Calculated properties

Calculations on rutile TiO2 with WC yield a softest optical mode frequency at q = 0 (negative if unstable) of 86.10 cm^-1. With GGA-PBE, we obtain for CdZnTe2 (space group R3m, No. 160) (+2% strain along [11-20], no Poisson relaxation) an electron band mass of 0.06 m0. With GGA-PBE, we obtain for GaAl7 (space group Cmmm, No. 65) ([010] axis strained uniaxially by -3%) a calculated E_gap of 0.00 eV. Calculations on AlB2-type ZrB2 (space group P6/mmm, No. 191) with GGA-PBEsol yield a DOS near E_F (about ±0.2 eV) of 0.098 states/eV per atom. Calculations on Pb2ZrTiO6 (space group P4/mmm) (started as Pmmm) with HSE06 hybrid DFT yield a calculated minimum vertical band gap of 2.887 eV and an E − E(P4/mmm) of 0.00 meV per atom. With vdW-DF-cx, we obtain for Mn2NiAuSb2 (space group R3m, No. 160) a net spin moment of 1.50 μB/atom. Calculations on MnCl2 (space group P4_2/nmc, No. 137) (at the lattice parameters of ZnCl2) with SevenNet-0+D3(BJ) (machine-learned potential) yield a Voigt–Reuss–Hill shear modulus of 4.59 GPa, a Young's modulus (Voigt–Reuss–Hill average) of 13.02 GPa, an elastic constant C11 of 45.64 GPa, an elastic constant C12 of 17.05 GPa, an elastic constant C13 of 22.42 GPa and an elastic constant C33 of 28.57 GPa. Calculations on Ni2Cu3 (space group C2/m, No. 12) (under biaxial strain of -3% in the (001) plane) with r2SCAN meta-GGA yield a volume per atom of 10.7 Å^3/atom. Calculations on cubic ZrO2 (space group Fm-3m, No. 225) (at 6 GPa) with HSE06@PBE yield a calculated E_gap of 5.41 eV. When ZrO2 (cubic, Fm-3m) at ambient pressure is measured, the band gap is 6.1 eV (direct). Calculations on α-Li2O with GGA-PBE yield a bulk modulus K of 76 GPa. Experimentally, Li2O (Fm-3m) has a bulk modulus of 90 GPa (anti-fluorite). With r²SCAN+rVV10, we obtain for WSe3 (space group P4/nmm, No. 129) a calculated E_gap of 0.00 eV. With GGA-PBEsol, we obtain for SnGe2Si3N8 (space group C2, No. 5) (under biaxial strain of +1% in the (001) plane) a volume per atom of 11.2 Å^3/atom. Calculations on Ti6SnSb (space group P-6m2) (at 7.5 GPa) with GGA-PBEsol yield a DOS near E_F (about ±0.2 eV) of 1.163 states/eV per atom. With DFT-LDA, we obtain for a two-dimensional structure of Sn2VSe6 (+1.5% in-plane biaxial strain) a DOS near E_F (about ±0.2 eV) of 0.513 states/eV per atom, a spin polarization near E_F of 53.45 % and a largest local spin magnetic moment μ_spin of 0.869 μB. Calculations on TiSe (space group P6_3/mmc, No. 194) (under biaxial strain of -1.2% in the (0001) plane) with SevenNet-l3i5 (machine-learned potential) yield a softest optical mode frequency at q = 0 (negative if unstable) of 152.2 cm^-1. With revPBE, we obtain for SrZrNi4P4 (space group C2/m, No. 12) (at 9 GPa) a DOS near E_F (about ±0.2 eV) of 0.313 states/eV per atom. With GGA-PBE, we obtain for sulvanite Cu3TaTe4 a static dielectric constant ε_0 of 9.3. Calculations on W3Mo5 (space group Cmm2, No. 35) (+3.6% strain along [100], no Poisson relaxation) with GGA-PBEsol yield a DOS near E_F (about ±0.2 eV) of 0.622 states/eV per atom, a ΔE vs. the undeformed cell of 28.70 meV per atom and a uniaxial stress (+ tensile, − compressive) of 16.19 GPa. With GGA-PBE, we obtain for Mg3PAs (space group Cmme, No. 67) a formation energy of -0.48 eV atom⁻¹. Calculations on Ba3B6Ge2O16 (space group P-1, No. 2) (+2% (001) biaxial strain, out-of-plane dimension fixed) with PET-OMAD-S (machine-learned potential) yield a ΔE vs. the undeformed cell of 5.095 meV per atom and an average of the two in-plane principal stresses (tension taken as positive) of 3.055 GPa. With PET-OMat-S (machine-learned potential), we obtain for TaWTi (space group P3m1) a formation energy of 0.29 eV atom⁻¹. With GGA-PBEsol, we obtain for CoZnO2 (space group Cm, No. 8) (under biaxial strain of -0.75% in the (001) plane) a d_max from O to its first coordination shell of 1.982 Å and a strain perpendicular to the (001) plane of 0.701 %. Calculations on Hf2CoNi3Si4 (space group C222) (-0.75% biaxial strain in the (100) plane) with GGA-PBE yield a d_max from Ni to its first coordination shell of 2.262 Å and a strain perpendicular to the (100) plane of 0.651 %. With HSE06@PBE, we obtain for a two-dimensional structure of ZnO a calculated E_gap of 2.47 eV.